Computed values

When the (0 0 1) facet of NbVMo₃ in Cmcm, no. 63 (6.6 Å film) is calculated with BEEF-vdW, the theoretical band gap is 0.0 eV.
We ran HSE03 on MgLu2TiO6 in P21/c and found that its theoretical band gap is 4.8 eV.
When LaPtPdIn in P-6m2, no. 187 is calculated with SCAN+rVV10, the theoretical band gap is 0.0 eV.
We ran HISS on the (11-20) surface of HfV3In2C2 in P3m1 (4.6 Å film) and found that its theoretical band gap is 0.0 eV.
When a two-dimensional (2D) nanosheet of V₂CAs₂ in R-3m, no. 166 (1 layer) is calculated with mBEEF, the theoretical band gap is 0.0 eV.
When the (0 0 1) facet of YZr₅In₆ in Immm, no. 71 (13.4 Å film) is calculated with HSE06, the theoretical band gap is 0.0 eV.
We ran HISS on Zr4NS in I41md and found that its theoretical band gap is 0.0 eV.
We ran PBEsol on the (0 0 1) facet of Ni₆AuZn₅ in P2/m, no. 10 (12.5 Å film) and found that its theoretical band gap is 0.0 eV.
We ran HSEsol+SOC on the (110) surface of Zr2AuAg in P4/mmm (8.6 Å film) and found that its theoretical band gap is 0.0 eV.
When the (0 0 1) facet of Hf₂Ir in I4/mmm, no. 139 (5.2 Å film) is calculated with HSE06, the theoretical band gap is 0.0 eV.
We ran HSE06 on AgZnGaSe₃ in Cm, no. 8 and found that its theoretical band gap is 1.1 eV.
We ran vdW-DF3-opt1 on the (11-20) facet of Au₃Sb₂ in R-3m, no. 166 (7.9 Å film) and found that its theoretical band gap is 0.0 eV.
When Sn₃SiGe₂N₈ in Cm, no. 8 is calculated with GW (G0W0@PBEsol), the theoretical band gap is 1.9 eV.
When the (0 1 0) facet of BaIn₄Sb₂ in C2/m, no. 12 (5.1 Å film) is calculated with r2SCAN, the theoretical band gap is 0.0 eV.
We ran r2SCAN+SOC on the (0 0 1) facet of Zr₂MoGe₆ in C222, no. 21 (6.9 Å film) and found that its theoretical band gap is 0.0 eV.
When Li₄SnPbI₈ in P-1, no. 2 is calculated with optB86b-vdW, the theoretical band gap is 2.0 eV.